Computed values

Within r2SCAN+rVV10, B replacing C (BC) (next to 3 Si and 1 Ti) in trigonal NbTi2Si2C5 (P3m1, #156) (1 out of 15) is found to have a substitutional energy of 0.69 eV.

Within DFT-HSE06, Cu substituting for Hg in MgHgZnTe3 (Cm) (1 in 6) is found to have a calculated largest gap near EF of 1.518 eV and a calculated electronic gap between occupied and empty levels of 0.000 eV.

Within PET-MAD-S 1.6 (machine-learned potential), Ra2SrPtO6 (Fm-3m) is found to have an arithmetic mean of the Voigt and Reuss shear moduli of 47.21 GPa, a modulus of elasticity (Hill average) of 122.9 GPa, a C11 of 234.0 GPa, a C12 of 37.81 GPa, a C44 of 27.54 GPa and a νH of 0.301.

tetragonal strontium rhodium platinum nitride (Sr2RhPtN) (P4/mmm, #123) was studied in vdW-DF, where its DOS within ~0.4 eV of EF equals 0.375 states/eV per atom.

Hg replacing Cu (HgCu) (site 1 of 2) in enargite-type Cu3SbS4 (1 out of 12) was studied in r2SCAN+rVV10 (remark: doubtful: it includes the strain energy of another functional's geometry), where its substitutional energy equals 0.61 eV.

Within DFT-r2SCAN, Ca replacing Ba (CaBa) in cubic barium tungsten indium oxide (Ba2WInO6) (Fm-3m, #225) (1 out of 8) is found to have an a of 8.235 angstrom, a mean distance between the dopant and its 12 nearest neighbours of 2.862 angstrom and a relative change in volume per atom of -0.977 %.

A neutral N vacancy defect (Va_N) (next to 1 Hf, 1 Ti and 4 V) in tetragonal hafnium titanium vanadium nitride (HfTi2VN4) (P4mm, #99) (32-atom simulation cell) was studied in PBEsol+DMFT, where its largest paramagnetic-state d-shell local moment at long times equals 0.697 Bohr magnetons and its largest instantaneous d-shell moment m_inst equals 1.952 Bohr magnetons.

Within DFT-r2SCAN, monoclinic Pb3GeSi14C2 (Pm, #6) is found to have a mean nearest-neighbour (NN) distance of germanium for a coordination number of 4 of 2.244 angstrom and a mean nearest-neighbour (NN) distance of lead for a coordination number of 4 of 2.562 angstrom.

Within DFT-r2SCAN, a neutral O vacancy defect (VO) (next to 1 Ir) in monoclinic potassium iridium oxide (K2IrO4) (C2/m, #12) (supercell size: 28 atoms, reference: pure elements) (remark: doubtful) is found to have a formation enthalpy of 1.65 eV.

Within SOGGA11, a neutral Fe-on-B antisite defect (FeB) (site 1 of 2) in triclinic Fe2B2O5 (P-1, #2) (36-atom simulation cell) is found to have a DOS within ~0.4 eV of EF of 0.386 states/eV per atom, a DOS spin polarization near EF of -75.78 %, a net spin magnetization integrated over the cell of 36.99 Bohr magnetons and a largest local spin magnetic moment μ_spin of 3.791 Bohr magnetons.

Within MACE-MPA-0 (machine-learned potential), monoclinic sodium lithium neptunium oxide (Na2Li2NpO5) (Cm, #8) is found to have a transverse wave speed cT in a polycrystalline solid of 2.559 km/s and a Debye temperature derived from elastic moduli of 368.0 K.

Within PET-OMat-S (machine-learned potential), rhombohedral intermetallic Zr2Ni3Sn2 (R3m, #160) is found to have an atomic volume of 17.3 Å³ per atom.

A neutral Sb-on-As antisite defect (SbAs) (site 1 of 4) in rhombohedral Ga2Al5As4Sb3 (R3m, #160) (supercell size: 42 atoms, reference: pure elements) was studied in DFT-PBEsol (remark: doubtful: it relaxed to a cell whose proportions differ from the given one's by over 8%), where its formation enthalpy equals 0.39 eV.

Within DFT-r2SCAN, a neutral H interstitial in TaCrGaC (P-6m2) (32-atom cell) is found to have a largest host-atom relaxation distance of 0.099 angstrom.

Within DFT-r2SCAN, the (001) surface of orthorhombic iridium boride (IrB) (Pnma, #62) (t_film = 8.1 Å) is found to have a DOS within ~0.2 eV of EF of 0.324 states/eV per atom.

A neutral Li vacancy defect (VLi) (12-fold site) in orthorhombic lithium gold nitride (Li7AuN2) (Cmmm, #65) (40-atom simulation cell) was studied in DFT-HSE06, where its calculated largest gap near EF equals 0.204 eV, its calculated electronic gap between occupied and empty levels equals 0.204 eV, its net spin magnetization integrated over the cell equals 1 Bohr magnetons and its largest local spin magnetic moment μ_spin equals 0.471 Bohr magnetons.

Within r2SCAN+rVV10, the (100) surface of orthorhombic MnCr2TeO8 (Cmmm, #65) (t_film = 9.5 Å) (remark: not the ground state) is found to have a total magnetic moment per atom of 0.64 μB per atom.

Neutral O in an interstitial position (O_i) in monoclinic hafnium molybdenum platinum silicide (HfMoPt4Si6) (Pm, #6) (24-atom simulation cell) was studied in DFT-HSE06, where its DOS within ~0.4 eV of EF equals 0.166 states/eV per atom.

Within DFT-HSE06, the (110) surface of tetragonal intermetallic Y2IrIn (P4/mmm, #123) (t_film = 4.9 Å) is found to have a DOS within ~0.2 eV of EF of 0.506 states/eV per atom.

Within DFT-r2SCAN, the (001) surface of monoclinic LaSbO4 (C2/c, #15) (t_film = 4.1 Å) is found to have an electron affinity χ of 2.89 eV.

The (010) surface of monoclinic magnesium cadmium telluride (Mg2CdTe3) (Cc, #9) (t_film = 6.8 Å) was studied in DFT-r2SCAN, where its calculated Eg (direct) equals 2.561 eV.

orthorhombic CaAg2GeS4 (I222, #23) was studied in HSE12s, where its calculated Eg equals 1.43 eV.

tetragonal intermetallic SrLaCu2Ga12 (I4/mmm, #139) was studied in DFT-PBEsol, where its atomic volume equals 18.4 Å³ per atom.

Within MS-B86bl, a neutral Sr vacancy (14-fold site) in Sr5Ga2Sb (Fmmm) (32-atom cell, from the pure elements) (remark: doubtful: it includes the strain energy of another functional's geometry) is found to have a formation enthalpy of 0.65 eV.

Within AM05, orthorhombic intermetallic CaNi2Pd2Ga6 (Amm2, #38) is found to have a DOS within ~0.4 eV of EF of 0.379 states/eV per atom.

Zr replacing Bi (ZrBi) in monoclinic barium bismuth niobium oxide (Ba2BiNbO6) (C2/c, #15) (1 out of 4) was studied in AM05 (remark: doubtful: the moment doesn't fit the electron count, so bands are partly filled on this k-mesh), where its net spin magnetization integrated over the cell equals 0.778 Bohr magnetons and its largest local spin magnetic moment μ_spin equals 0.378 Bohr magnetons.

tetragonal silver gold tin antimonide (Ag4AuSnSb2) (P-4m2, #115) was studied in DFT-r2SCAN, where its DOS within ~0.4 eV of EF equals 0.332 states/eV per atom.

Within DFT-r2SCAN, a neutral Rh-on-Co antisite (next to 6 Co, 4 Pt and 2 Rh) in RhCo5Pt2 (I4/mmm) (32-atom cell) is found to have an average outward movement of the atoms coordinating the defect site of 0.026 angstrom and a largest host-atom relaxation distance of 0.049 angstrom.

rhombohedral intermetallic Sr4CaAl9 (R-3m, #166) was studied in DFT-HSE06, where its C33 equals 96.54 GPa, its C44 equals 29.75 GPa and its νH equals 0.204.

Within DFT-PBEsol, the (100) surface of tetragonal gadolinium iridium silicide (GdIr2Si2) (I4/mmm, #139) (t_film = 4.0 Å) (remark: not the ground state) is found to have an average nearest-neighbour interatomic distance of 2.433 angstrom, a slab thickness between the outermost nuclei of 2.381 angstrom and a shortest nearest-neighbor distance of 2.316 angstrom.

tetragonal intermetallic ZrMn2Pd9 (P4/mmm, #123) was studied in mBEEF, where its DOS within ~0.4 eV of EF equals 0.650 states/eV per atom, its DOS spin polarization near EF equals -5.59 % and its largest local spin magnetic moment μ_spin equals 4.165 Bohr magnetons.

The (100) surface of Zr2N2O (I4/mmm) (8.0 Å film) was studied in HLE16, where its electron affinity χ equals 3.69 eV.